| Formula | Case | Method | Remark | Result |
|---|---|---|---|---|
| bare ZrN(100) | ordered monolayer of the amine C4H11N (R-NH2 → RNH2*, R = butyl), 4.77 molecules per nm², 1 per cell | r2SCAN+rVV10 on rev-vdW-DF2 geometries | not checked against measurements | energy of reaction per attached molecule starting from the unfunctionalised substrate and the gas (negative if downhill) -1.25 eV; bare-substrate work function 2.28 eV |
| bare RuAl(110) surface | ordered monolayer of the carboxylic acid C8H8O2 (R-COOH → RCOO* + ½ H2, R = benzyl), molecular coverage 3.19 nm⁻², 2 per periodic cell | rev-vdW-DF2 | not checked against measurements; r2SCAN+rVV10's magnetism here may be an artefact; a ring has leant over, and binds through its carbons | energy of reaction per attached molecule starting from the unfunctionalised substrate and the gas (negative if downhill) -2.05 eV; reaction energy per unit area relative to the uncoated surface and gas-phase molecules (negative = favorable) -6.5 eV/nm² |
| bare monoclinic ZrO2(-111) | ordered monolayer of the thiol C11H25NS (R-SH → RS* + H*, R = 11-aminoundecyl, H* on a surface anion), 2.25 molecules per nm², 1 per cell | BEEF-vdW on rev-vdW-DF2 geometries | not checked against measurements | energy of reaction per attached molecule starting from the unfunctionalised substrate and the gas (negative if downhill) -1.77 eV |
| bare (111)-oriented silver surface | ordered monolayer of the phosphonic acid C8H19O3P (R-PO(OH)2 → RPO3* + H2, R = octyl), molecular coverage 3.47 nm⁻², 1 per periodic cell | optB88-vdW on rev-vdW-DF2 geometries | not checked against measurements | energy of reaction per attached molecule starting from the unfunctionalised substrate and the gas (negative if downhill) -0.92 eV |
| bare tetragonal SrTiO3(001), TiO2-ended | ordered monolayer of the amine C10H6F17N (R-NH2 → RNH2*, R = 1H,1H,2H,2H-perfluorodecyl), molecular coverage 1.65 nm⁻², 1 per periodic cell | optB88-vdW on rev-vdW-DF2 geometries | not checked against measurements | energy of reaction per attached molecule starting from the unfunctionalised substrate and the gas (negative if downhill) -2.61 eV |
| bare (0001)-oriented titanium surface | ordered monolayer of the amine C18H39N (R-NH2 → RNH2*, R = octadecyl), molecular coverage 5.39 nm⁻², 2 per periodic cell | BEEF-vdW on rev-vdW-DF2 geometries | not checked against measurements; r2SCAN+rVV10's magnetism here may be an artefact; without spin, though the layer may be magnetic | energy of reaction per attached molecule starting from the unfunctionalised substrate and the gas (negative if downhill) -1.92 eV |
| bare TiN(100) surface | ordered monolayer of the phosphonic acid C6H2F5O3P (R-PO(OH)2 → RPO3H* + ½ H2, R = pentafluorophenyl), molecular coverage 3.2 nm⁻², 2 per periodic cell | optB88-vdW on rev-vdW-DF2 geometries | not checked against measurements | energy of reaction per attached molecule starting from the unfunctionalised substrate and the gas (negative if downhill) -3.83 eV |
| α-quartz SiO2(10-10) with 7.6 vicinal silanols per nm² | ordered monolayer of the silanetriol C4H12O3Si (O-H* + R-Si(OH)3 → O-Si(OH)2R* + H2O, R = butyl), molecular coverage 3.82 nm⁻², 1 per periodic cell | optB88-vdW on rev-vdW-DF2 geometries | not checked against measurements; the silanes aren't cross-linked | energy of reaction per attached molecule starting from the unfunctionalised substrate and the gas (negative if downhill) -1.09 eV |
| bare (111)-oriented platinum surface | ordered monolayer of the thiol C7H8S (R-SH → RS* + ½ H2, R = benzyl), molecular coverage 5 nm⁻², 2 per periodic cell | optB88-vdW on rev-vdW-DF2 geometries | not checked against measurements | energy of reaction per attached molecule starting from the unfunctionalised substrate and the gas (negative if downhill) -1.92 eV |
| bare α-Al2O3(0001) | ordered monolayer of the carboxylic acid C5H10O2 (R-COOH → RCOO* + H*, R = butyl, H* on a surface anion), 3.41 molecules per nm², 2 per cell | BEEF-vdW on rev-vdW-DF2 geometries | not checked against measurements | energy of reaction per attached molecule starting from the unfunctionalised substrate and the gas (negative if downhill) -2.45 eV |
| H-capped diamond(111), each top C atom bonded to exactly one H | ordered monolayer of the alkene C20H40 (C-H* + R-CH=CH2 → C-CH2CH2R*, R = octadecyl), molecular coverage 3.65 nm⁻², 1 per periodic cell | rev-vdW-DF2 | not checked against measurements | energy of reaction per attached molecule starting from the unfunctionalised substrate and the gas (negative if downhill) -1.69 eV; reaction energy per unit area relative to the uncoated surface and gas-phase molecules (negative = favorable) -6.2 eV/nm² |
| bare (110)-oriented tantalum surface | ordered monolayer of the carboxylic acid C7H6O2 (R-COOH → RCOO* + ½ H2, R = phenyl), molecular coverage 3.72 nm⁻², 2 per periodic cell | optB88-vdW on rev-vdW-DF2 geometries | not checked against measurements; a carboxylate has bent over, and binds through its carbon too | energy of reaction per attached molecule starting from the unfunctionalised substrate and the gas (negative if downhill) -3.81 eV |
| bare (111)-oriented rhodium surface | ordered monolayer of the sulfonic acid C6H6O3S (R-SO3H → RSO3* + ½ H2, R = phenyl), molecular coverage 4.6 nm⁻², 2 per periodic cell | BEEF-vdW on rev-vdW-DF2 geometries | not checked against measurements | energy of reaction per attached molecule starting from the unfunctionalised substrate and the gas (negative if downhill) -0.82 eV; bare-substrate work function 5.36 eV |
| hexagonal La2O3, clean (0001) surface | ordered monolayer of the carboxylic acid C5H10O2 (R-COOH → RCOO* + H*, R = butyl, H* on a surface anion), molecular coverage 4.99 nm⁻², 2 per periodic cell | optB88-vdW on rev-vdW-DF2 geometries | not checked against measurements; includes a rearrangement of the surface | energy of reaction per attached molecule starting from the unfunctionalised substrate and the gas (negative if downhill) -2.29 eV |
| bare GaN(10-10) surface | ordered monolayer of the amine C18H39N (R-NH2 → RNH2*, R = octadecyl), molecular coverage 3.04 nm⁻², 1 per periodic cell | r2SCAN+rVV10 on rev-vdW-DF2 geometries | not checked against measurements; protons moved, so the layer isn't quite the equation's product | energy of reaction per attached molecule starting from the unfunctionalised substrate and the gas (negative if downhill) -3.62 eV |
| bare (111)-oriented gold surface | ordered monolayer of the carboxylic acid C12H22O2 (R-COOH → RCOO* + ½ H2, R = undec-10-enyl), molecular coverage 3.92 nm⁻², 2 per periodic cell | BEEF-vdW on rev-vdW-DF2 geometries | not checked against measurements; without the herringbone reconstruction | energy of reaction per attached molecule starting from the unfunctionalised substrate and the gas (negative if downhill) -0.21 eV; bare-substrate work function 5.39 eV |
| bare monoclinic HfO2(001) | ordered monolayer of the phosphonic acid C6H6F9O3P (R-PO(OH)2 → RPO3H* + H*, R = 1H,1H,2H,2H-perfluorohexyl, H* on a surface anion), 3.79 molecules per nm², 1 per cell | BEEF-vdW on rev-vdW-DF2 geometries | not checked against measurements; the surface may rebuild to a lower form | energy of reaction per attached molecule starting from the unfunctionalised substrate and the gas (negative if downhill) -3.16 eV |
| bare Ir(111) | ordered monolayer of the alkyne C20H38 (R-C≡CH → RCC* + ½ H2, R = octadecyl), 5.24 molecules per nm², 1 per cell | r2SCAN+rVV10 on rev-vdW-DF2 geometries | not checked against measurements; a thicker slab probably binds a little more strongly | energy of reaction per attached molecule starting from the unfunctionalised substrate and the gas (negative if downhill) -3.01 eV |
| bare NiAl(110) | ordered monolayer of the thiol C7H8S (R-SH → RS* + ½ H2, R = benzyl), 3.46 molecules per nm², 2 per cell | rev-vdW-DF2 | not checked against measurements | energy of reaction per attached molecule starting from the unfunctionalised substrate and the gas (negative if downhill) -1.56 eV; reaction energy per unit area relative to the uncoated surface and gas-phase molecules (negative = favorable) -5.4 eV/nm²; bare-substrate work function 4.89 eV |
| uncovered (110) surface of TiO2 with the rutile structure | ordered monolayer of the thiol C6HF5S (R-SH → RS* + H*, R = pentafluorophenyl, H* on a surface anion), molecular coverage 2.09 nm⁻², 2 per periodic cell | optB88-vdW on rev-vdW-DF2 geometries | not checked against measurements; sensitive to the slab's thickness | energy of reaction per attached molecule starting from the unfunctionalised substrate and the gas (negative if downhill) -1.55 eV |
| uncovered (110) surface of SnO2 with the rutile structure | ordered monolayer of the thiol C12H23F3S (R-SH → RS* + H*, R = 12,12,12-trifluorododecyl, H* on a surface anion), molecular coverage 3.11 nm⁻², 2 per periodic cell | rev-vdW-DF2 | not checked against measurements; sensitive to the slab's thickness | energy of reaction per attached molecule starting from the unfunctionalised substrate and the gas (negative if downhill) -2.74 eV; reaction energy per unit area relative to the uncoated surface and gas-phase molecules (negative = favorable) -8.5 eV/nm² |
| bare (0001)-oriented rhenium surface | ordered monolayer of the carboxylic acid C19H38O2 (R-COOH → RCOO* + ½ H2, R = octadecyl), molecular coverage 5.08 nm⁻², 1 per periodic cell | rev-vdW-DF2 | not checked against measurements | energy of reaction per attached molecule starting from the unfunctionalised substrate and the gas (negative if downhill) -2.81 eV; reaction energy per unit area relative to the uncoated surface and gas-phase molecules (negative = favorable) -14.3 eV/nm²; bare-substrate work function 5.25 eV |
| bare AlN(10-10) surface | ordered monolayer of the phosphonic acid C6H6F9O3P (R-PO(OH)2 → RPO3H* + H*, R = 1H,1H,2H,2H-perfluorohexyl, H* on a surface anion), molecular coverage 2.16 nm⁻², 1 per periodic cell | BEEF-vdW on rev-vdW-DF2 geometries | not checked against measurements; protons moved, so the layer isn't quite the equation's product | energy of reaction per attached molecule starting from the unfunctionalised substrate and the gas (negative if downhill) -6.74 eV |
| bare MgO(100) surface | ordered monolayer of the thiol C12H26S (R-SH → RS* + H*, R = dodecyl, H* on a surface anion), molecular coverage 4.55 nm⁻², 2 per periodic cell | BEEF-vdW on rev-vdW-DF2 geometries | not checked against measurements; protons moved, so the layer isn't quite the equation's product | energy of reaction per attached molecule starting from the unfunctionalised substrate and the gas (negative if downhill) -1.01 eV |
| bare RuO2(110) | ordered monolayer of the thiol C8H18S (R-SH → RS* + H*, R = octyl, H* on a surface anion), 5.1 molecules per nm², 2 per cell | rev-vdW-DF2 | not checked against measurements; r2SCAN+rVV10's magnetism here may be an artefact; a packing that reacted further is lower, so the layer may not last; without spin, though the layer may be magnetic | energy of reaction per attached molecule starting from the unfunctionalised substrate and the gas (negative if downhill) -2.39 eV; reaction energy per unit area relative to the uncoated surface and gas-phase molecules (negative = favorable) -12.2 eV/nm² |
| bare (010) facet of the β polymorph of Ga2O3 | ordered monolayer of the carboxylic acid C19H38O2 (R-COOH → RCOO* + H*, R = octadecyl, H* on a surface anion), molecular coverage 1.46 nm⁻², 1 per periodic cell | BEEF-vdW on rev-vdW-DF2 geometries | not checked against measurements; the uncoated surface has a lower, rebuilt form | energy of reaction per attached molecule starting from the unfunctionalised substrate and the gas (negative if downhill) -3.94 eV |
| uncovered (110) surface of GeO2 with the rutile structure | ordered monolayer of the thiol C8H18S (R-SH → RS* + H*, R = octyl, H* on a surface anion), molecular coverage 2.8 nm⁻², 1 per periodic cell | BEEF-vdW on rev-vdW-DF2 geometries | not checked against measurements; sensitive to the slab's thickness | energy of reaction per attached molecule starting from the unfunctionalised substrate and the gas (negative if downhill) -1.61 eV |
| 4H-polytype SiC(0001) with every topmost Si atom bearing one OH | ordered monolayer of the aminosilane C8H21NSi (O-H* + R-SiMe2(NMe2) → O-SiMe2R* + HNMe2, R = butyl), molecular coverage 2.44 nm⁻², 1 per periodic cell | rev-vdW-DF2 | not checked against measurements; on the hexagonally stacked one of this polytype's two terraces | energy of reaction per attached molecule starting from the unfunctionalised substrate and the gas (negative if downhill) -0.36 eV; reaction energy per unit area relative to the uncoated surface and gas-phase molecules (negative = favorable) -0.9 eV/nm² |
| bare (110)-oriented copper surface | ordered monolayer of the amine C10H6F17N (R-NH2 → RNH2*, R = 1H,1H,2H,2H-perfluorodecyl), molecular coverage 3.72 nm⁻², 2 per periodic cell | rev-vdW-DF2 | not checked against measurements; a thicker slab binds a little more weakly | energy of reaction per attached molecule starting from the unfunctionalised substrate and the gas (negative if downhill) -1.56 eV; reaction energy per unit area relative to the uncoated surface and gas-phase molecules (negative = favorable) -5.8 eV/nm² |